{"compound": "tetragonal rutile SnO₂", "system": "complex formed by a tantalum-for-tin substitution and a vacancy on the tin sublattice, charge -2, spin 1/2, about C1 symmetry, nucleus: Sn with 6 O at 1.97 to 2.10 Å, 5.07 Å from the atom with the most spin", "method": "PBEsol on HSE06 geometries", "remark": "the isotropic part lacks core polarization", "isotropic ¹¹⁹Sn hyperfine coupling a [MHz]": 47.5, "axial ¹¹⁹Sn hyperfine coupling b (A∥ = a + 2b) [MHz]": -0.74}
{"compound": "α-quartz SiO₂", "system": "complex formed by a tin-for-silicon substitution and a tin-for-silicon substitution, charge -1, spin 1/2, about C1 symmetry, nucleus: Sn with 4 O at 1.93 to 1.97 Å, part of the defect, 1.97 Å from the atom with the most spin", "method": "PBEsol on HSE06 geometries", "remark": "a lower, rearranged state exists; the isotropic part lacks core polarization", "isotropic ¹¹⁹Sn hyperfine coupling a [MHz]": -2688, "axial ¹¹⁹Sn hyperfine coupling b (A∥ = a + 2b) [MHz]": -51.1}
{"compound": "β-Ga₂O₃", "space_group": "C2/m", "system": "complex formed by a lithium-for-gallium substitution and a tin-for-gallium substitution, charge 0, spin 1/2, on the Ga site with 6 O at a mean 2.00 Å and the Ga site with 6 O at a mean 2.00 Å, about C1 symmetry, nucleus: Sn with 6 O at 1.96 to 2.14 Å, part of the defect, 4.79 Å from the atom with the most spin", "method": "HSE06", "remark": "the isotropic part lacks core polarization", "isotropic ¹¹⁹Sn hyperfine coupling a [MHz]": 1.86, "axial ¹¹⁹Sn hyperfine coupling b (A∥ = a + 2b) [MHz]": -0.24}